Simulation summary

When trigonal Ga$_{3}$ScAl$_{2}$N$_{6}$ (P31m) is calculated with GGA-PBE, the CBM effective mass is 0.24 mₑ.

When zinc-blende AlP (F-43m) (+2.4% biaxial strain in the (110) plane, other dimensions held) is calculated with LDA, the frequency of the lowest Γ-point optical mode (negative values denote imaginary frequencies) is 409.7 cm⁻¹.

We ran SevenNet-l3i5+D3(BJ) (machine-learned potential) on As1 Br1 Cd2 (R3m) (remark: doubtful: the cell is unstable against strain in DFT) and found that its c$_{44}$ is 2.94 GPa, its ν$_{VRH}$ is 0.399, its polycrystalline longitudinal elastic wave velocity v$_{l}$ is 2.762 km/s, its S-wave velocity of the polycrystalline material is 1.133 km/s and its Debye temperature Θ$_{D}$ from the average sound velocity is 122.0 K.

When monoclinic TiWN (Cm) ((001) biaxial strain, ε = -0.75%) is calculated with r²SCAN, the unit-cell parameter a is 5.083 Å, the lattice parameter b is 8.821 Å, the unit-cell edge length c is 4.810 Å, the D$_{calc}$ is 11.35 g/cm^3, the mean distance to the closest neighbouring atom is 2.071 Å and the minimum first-shell distance around Ti is 2.044 Å.

We ran SevenNet-l3i5 (machine-learned potential) on trigonal CsCu$_{3}$O$_{2}$ (P$\bar{3}$m1) and found that its formation enthalpy is -0.7 eV per atom.

When monoclinic Hf$_{2}$ZrTaSe$_{8}$ (P2/m) (uniaxially strained by -1% along [010]) is calculated with r2SCAN+D3(BJ), the volume per atom is 24 Å³/atom.

We ran LDA on rhombohedral Al$_{7}$P$_{6}$As (R3m) and found that its bulk modulus B is 87 GPa.

When rhombohedral ScBi$_{2}$SbTe$_{6}$ (R3m) is calculated with PBE+D3(BJ), the hole effective mass m$_{h}$* harmonically averaged over directions is 0.122 mₑ.